{"compound": "Cl2HoI", "space_group": "C2/m", "method": "r2SCAN+rVV10", "modulus of rigidity [GPa]": 6, "modulus of elasticity in tension [GPa]": 16}
{"compound": "calcium ferrite-type CaAl2O4", "space_group": "Pnma", "method": "r2SCAN", "modulus of rigidity [GPa]": 137, "modulus of elasticity in tension [GPa]": 337}
{"compound": "BaCu2O10PtSr2Y2", "space_group": "Cm", "method": "r2SCAN+U", "modulus of rigidity [GPa]": 52, "modulus of elasticity in tension [GPa]": 135}
{"compound": "Re2S3Se", "space_group": "P-1", "method": "r2SCAN", "modulus of rigidity [GPa]": 28, "modulus of elasticity in tension [GPa]": 69}
{"compound": "CoOF", "space_group": "P21", "method": "r2SCAN+U", "modulus of rigidity [GPa]": 70, "modulus of elasticity in tension [GPa]": 185}
{"compound": "Ba5HSb3", "space_group": "I4/mcm", "method": "r2SCAN", "modulus of rigidity [GPa]": 17, "modulus of elasticity in tension [GPa]": 41}
{"compound": "Co4Si3Zn", "space_group": "R3", "method": "r2SCAN", "modulus of rigidity [GPa]": 122, "modulus of elasticity in tension [GPa]": 307}
{"compound": "cubic zirconium nitride", "measured": "shear modulus = 159 GPa (NaCl type), Young's modulus = 510 GPa (fcc)", "method": "r2SCAN", "modulus of rigidity [GPa]": 157, "modulus of elasticity in tension [GPa]": 392}